Computed values

Q: What does r2SCAN give for a neutral Al monovacancy (V$_\text{Al}$) in rhombohedral Al$_{4}$C$_{3}$ (R$\bar{3}$m) (6c site (0, 0, 0.29), under Al-rich conditions)?
A: The defect formation energy (no ionic relaxation) is 5.94 eV and the net magnetic moment change Δμ is 1.1 μB.

Q: What does r2SCAN+U give for a neutral P vacancy in BaCo(PO4)2 (C2/m) (P-rich)?
A: The defect formation energy (no ionic relaxation) is 15.55 eV and the net magnetic moment change Δμ is 1 μB.

Q: What does r2SCAN give for a neutral Ga monovacancy (V$_\text{Ga}$) in Ga$_{7}$AlO$_{12}$ (P$\bar{1}$) (under Ga-rich conditions, 2i site with fractional coordinates 0.41, 0.41, 0.8)?
A: The defect formation energy (no ionic relaxation) is 10.29 eV and the net magnetic moment change Δμ is 1 μB.

Task: estimate the r2SCAN result for a neutral Ta monovacancy (V$_\text{Ta}$) in SnTaS$_{2}$ (P6$_{3}$/mmc) (at the Ta-rich extreme).
Answer: defect formation energy (no ionic relaxation) 4.91 eV and net magnetic moment change Δμ 0.0 μB

Task: estimate the r2SCAN result for a neutral Mn vacancy in Heusler Co2MnGa (Fm-3m) (Mn-rich) (remark: ends as Co on Mn's site beside a vacancy of Co).
Answer: defect formation energy (no ionic relaxation) 2.62 eV and net magnetic moment change Δμ 3.5 μB

Task: estimate the r2SCAN result for a neutral Sr monovacancy (V$_\text{Sr}$) in Sr$_{6}$YAl(BO$_{3}$)$_{6}$ (R$\bar{3}$) (at the Sr-rich extreme).
Answer: defect formation energy (no ionic relaxation) 11.04 eV and net magnetic moment change Δμ 2 μB

Task: estimate the r2SCAN result for a neutral Co monovacancy (V$_\text{Co}$) in ScCoB$_{4}$ (Pbam) (at the Co-rich extreme).
Answer: defect formation energy (no ionic relaxation) 2.53 eV and net magnetic moment change Δμ 0.0 μB

Task: estimate the r2SCAN result for a neutral Ge monovacancy (V$_\text{Ge}$) in SrNiGe (Pnma) (at the Ge-rich extreme).
Answer: defect formation energy (no ionic relaxation) 2.88 eV and net magnetic moment change Δμ 0.0 μB